Co6PtNi [P4/mmm] by DFT (LDA) -> total magnetic moment per atom 1.34 μ_B/atom
trigonal VSiC2 [P3m1, #156], at the lattice parameters of TaSiC2 by DFT (PBE) -> total magnetic moment per atom 0.07 μ_B/atom
orthorhombic MgV2Nb2O9 [Cmc21, #36] by PBE+U -> total magnetic moment per atom 0.00 μ_B/atom
cubic MnS2 [Fd-3m, #227], ferromagnetic (001) planes stacked antiferromagnetically by hybrid DFT (HSE06) -> total magnetic moment per atom 0.00 μ_B/atom